Simulation summary

formula & space group & case & theory & result \\
\hline
HfZr4C4(201) slab & C2/m & - & r²SCAN & surface energy per unit area 2.2 J/m² \\
Ba4Pd5PtP6 & Immm & - & r²SCAN & shear modulus 42 GPa; elastic modulus 109 GPa \\
Hf3Ni3Sb4 & I-43d & - & DD-r2SCANH with spin-orbit coupling & calculated band-gap energy 0.7 eV \\
La3Bi2Te & Immm & - & r²SCAN & intrinsic resistivity at 300 K 27 micro-ohm cm \\
monoclinic lanthanum tantalate & - & - & r2SCANh & calculated band-gap energy 4.9 eV \\
ordered Sc0.25Al0.75N(100) slab & Amm2 & - & r²SCAN & surface energy per unit area 1.9 J/m² \\
LaSc4Cu5 & P4/mmm & - & Meep, on r2SCAN & wire-grid polarizer extinction ratio at 365 nm 22.6 dB; wire grid polarizer transmission (365 nm) 65 % \\
KAu3In4 & P4/mmm & - & r2SCAN+rVV10 & magnetic moment per atom 0.0 Bohr magnetons per atom \\
Fe4Pd5 & I4/mmm & - & r2SCAN, from the optical spectrum & plasma frequency ωp of the free electrons 5.71 eV \\
HgGa4Sb4Te & R3m & temperature: 300 & Boltzmann equation in PET-MAD, on a structure that the potential relaxed and DFT didn't & MLIP-BTE ⟨κ_lat⟩ at 300 K 4.21 W/m·K; κL along the highest-κL direction (BTE, MLIP, 300 K) 5.14 W/m·K; min. principal κL (300 K, BTE, MLIP) 2.36 W/m·K; max/min LTC anisotropy at 300 K (MLIP-BTE) 2.18; Tr(κL)/3 of the isotope-pure crystal at 300 K from the phonon Boltzmann equation with an ML interatomic potential 4.27 W/m·K; mean frequency-normalised phonon linewidth at 300 K from MLIP-based Boltzmann transport 1.56 % \\
NdAg3Te3 & R-3 & anion: Te & r²SCAN & hydrolysis energy (forming H2Te) -0.39 eV per H₂O \\
HfMoN & P4/nmm & - & r²SCAN & magnetic moment per atom 0.0 Bohr magnetons per atom \\